Ag3Zn [Pm-3m]
functional: WC
softest optical mode frequency at q = 0 (negative if unstable): 115.1 cm-1

TaW6 [I4/mmm, No. 139]
functional: GFN1-xTB (tight binding)
softest optical mode frequency at q = 0 (negative if unstable): 90.13 cm-1

Ga5P3As2 [Cm, No. 8]
functional: PET-OMat-S (machine-learned potential)
softest optical mode frequency at q = 0 (negative if unstable): 67.49 cm-1

SiGe [I-4m2, No. 119], +3% strain along the [110] axis, no transverse cell relaxation
functional: PBEsol
softest optical mode frequency at q = 0 (negative if unstable): 80.53 cm-1

wurtzite CdS [P63mc], +6.75% shear strain between [0001] and [1-100]
functional: CHGNet 0.3.0 (machine-learned potential)
softest optical mode frequency at q = 0 (negative if unstable): 38.64 cm-1

zinc-blende GaP, +2% [110] uniaxial strain
functional: GFN1-xTB (tight binding)
softest optical mode frequency at q = 0 (negative if unstable): 287.9 cm-1

Ti2AlC MAX phase [P63/mmc], at 6 GPa
functional: PET-OMat-S (machine-learned potential)
softest optical mode frequency at q = 0 (negative if unstable): 97.93 cm-1

ZnAl2SnO6 [P-3m1, No. 164], +2% biaxial strain parallel to (0001), zero out-of-plane strain
functional: SevenNet-l3i5+D3(BJ) (machine-learned potential)
softest optical mode frequency at q = 0 (negative if unstable): 47.83 cm-1

MgZnO2 [P-4m2], +2% biaxial strain in the (001) plane, other dimensions held
functional: PBE
softest optical mode frequency at q = 0 (negative if unstable): 186.5 cm-1
average high-frequency dielectric constant: 3.840

NbTa [P4/mmm, No. 123]
functional: PET-OMat-S (machine-learned potential)
softest optical mode frequency at q = 0 (negative if unstable): 100.9 cm-1

Li2ClF [P4/mmm, No. 123], +1.5% [100] uniaxial strain
functional: PBE
softest optical mode frequency at q = 0 (negative if unstable): -255.6 cm-1
average high-frequency dielectric constant: 2.527
orientationally averaged refractive index in the long-wavelength limit: 1.590

ZrPtSi [Pnma, No. 62]
functional: MACE-MPA-0 (machine-learned potential)
softest optical mode frequency at q = 0 (negative if unstable): 81.66 cm-1

BaCaTi2O6 [Amm2, No. 38], +2% biaxial strain parallel to (001), zero out-of-plane strain
functional: PBE
softest optical mode frequency at q = 0 (negative if unstable): -131.7 cm-1
average high-frequency dielectric constant: 5.582
orientationally averaged refractive index in the long-wavelength limit: 2.363

fluorite CdF2 [Fm-3m, No. 225]
functional: PBE
softest optical mode frequency at q = 0 (negative if unstable): 195.8 cm-1

LiRh2As [Fm-3m, No. 225], at a pressure of 12 GPa
functional: optB88-vdW
softest optical mode frequency at q = 0 (negative if unstable): 183.7 cm-1

SiSn [P63mc, No. 186]
functional: PBEsol
softest optical mode frequency at q = 0 (negative if unstable): 43.04 cm-1

YScN2 [P4/mmm, No. 123]
functional: PET-OMat-S (machine-learned potential)
softest optical mode frequency at q = 0 (negative if unstable): -116.5 cm-1

InGaTe2 [I222], -3% biaxial strain in the (001) plane
functional: PBE
softest optical mode frequency at q = 0 (negative if unstable): -36.16 cm-1

tetrataenite (FeNi), +2% biaxial strain parallel to (001), zero out-of-plane strain
functional: EAM (force field)
softest optical mode frequency at q = 0 (negative if unstable): 316.2 cm-1

ZrW2TiSi4 [Pmm2]
functional: PET-OMat-S (machine-learned potential)
softest optical mode frequency at q = 0 (negative if unstable): 43.14 cm-1

CaPb2TeO6 [Fm-3m]
functional: SevenNet-l3i5 (machine-learned potential)
softest optical mode frequency at q = 0 (negative if unstable): -183.8 cm-1

Sr2MnVO6 [P4/mmm, No. 123]
functional: SevenNet-l3i5 (machine-learned potential)
softest optical mode frequency at q = 0 (negative if unstable): -296.6 cm-1

Sc4YN5 [C2/m, No. 12]
functional: SevenNet-l3i5+D3(BJ) (machine-learned potential)
softest optical mode frequency at q = 0 (negative if unstable): 175.6 cm-1

Cs2NbPAs [Immm, No. 71]
functional: SevenNet-l3i5 (machine-learned potential)
remark: doubtful: it relaxed to a cell whose proportions differ from the given one's by over 8%
softest optical mode frequency at q = 0 (negative if unstable): -46.98 cm-1

GeSi3O8 [Immm, No. 71], +2.25% shear deformation between [010] and [100]
functional: PBEsol
softest optical mode frequency at q = 0 (negative if unstable): 198.1 cm-1

4H-Cu
functional: PBEsol
softest optical mode frequency at q = 0 (negative if unstable): 83.93 cm-1

MgAl2HfO6 [P4/mmm, No. 123]
functional: PBE
softest optical mode frequency at q = 0 (negative if unstable): -219.9 cm-1

Hf2TiNbN4 [Pmmm]
functional: PET-OMat-S (machine-learned potential)
softest optical mode frequency at q = 0 (negative if unstable): 97.42 cm-1

AgCu2Al [R3m, No. 160]
functional: EAM (force field)
softest optical mode frequency at q = 0 (negative if unstable): 49.03 cm-1

L12 MnPt3 [Pm-3m]
functional: MACE-MPA-0 (machine-learned potential)
softest optical mode frequency at q = 0 (negative if unstable): 113.9 cm-1

Ge5Si [P3m1], +2.25% biaxial strain in the (11-20) plane
functional: Tersoff (force field)
softest optical mode frequency at q = 0 (negative if unstable): 93.12 cm-1

Hf2ZrTiN4 [P2/m, No. 10]
functional: MACE-MPA-0 (machine-learned potential)
softest optical mode frequency at q = 0 (negative if unstable): 85.38 cm-1